At the r2SCAN meta-GGA level, NiBiO3 (space group P2_1/c) shows a volume of 12 Å³/atom.

According to Boltzmann equation in r2SCAN+rVV10, TlK2AsTe3 (space group P2_13) (temperature: 300) has a mean lattice thermal conductivity at 300 K by the Boltzmann equation in r2SCAN of 0.31 W/(m K), a lattice thermal conductivity in its worst direction at 300 K by the Boltzmann equation in r2SCAN of 0.31 W/(m K), a ratio of the best direction's lattice thermal conductivity to the worst's at 300 K by the Boltzmann equation in r2SCAN of 1.00, a mean width of the phonons, as a share of their frequency, in r2SCAN with dispersion forces at 300 K of 4.7 % and a share of the lattice thermal conductivity that is tunnelling between modes in r2SCAN with dispersion forces at 300 K of 33 %.

According to r2SCAN, for the best-conducting or the mean polarisation, Hf6MgN8 (space group Fm-3m) has a photon energy at which transitions between bands give an ε2 of 1 for the best-conducting or the mean polarisation of 2.63 eV and an energy of the lowest plasmon for the best-conducting or the mean polarisation of 1.85 eV.

At the strained cells' stresses (r2SCAN+rVV10) level, InLaPbTe3 (space group Imm2) (temperature: 600, bands: hse06, carriers: holes, doping: 19) shows a longitudinal modulus, as AMSET was given it of 63 GPa.

At the r2SCAN meta-GGA level, the (110) beta-Mo2HfO8 surface shows an ionization potential of 9.2 eV.

At the r2SCAN meta-GGA level, the (11-23) PtBeO3 surface (space group R-3c) shows a surface energy of 1.7 J/m2.

At the r2SCAN meta-GGA level, the (110) HgCaO2 surface (space group Cmcm) shows a surface energy of 0.7 J/m2.

At the HSE06 hybrid DFT level, MoHg2O4 (space group Pc) shows a calculated band gap of 2.9 eV.